Simulation summary

According to r²SCAN+rVV10 on rescaled r²SCAN geometries, P bound to the Si vacancy in NiSi [Pnma] (P next to 6 Ni and 2 Si, including the vacancy's formation, P taken from PH3 with release of H2, removed Si referred to the pure element) (remark: not checked against measurements) has a solution energy (without zero-point energy) of 0.01 eV and a solution energy (with zero-point energy from r2SCAN) of -0.17 eV.
At the RPBE on rescaled r²SCAN geometries level, N bound to the Al vacancy in NiAl [Pm-3m] (N next to 2 Ni and 3 Al, one Ni atom moved from its own site to a site of Al, including the vacancy's formation, N taken from N2 gas, removed Al referred to the pure element) (remark: not checked against measurements) shows a solution energy (without zero-point energy) of 2.85 eV and a solution energy (with zero-point energy from r2SCAN) of 2.87 eV.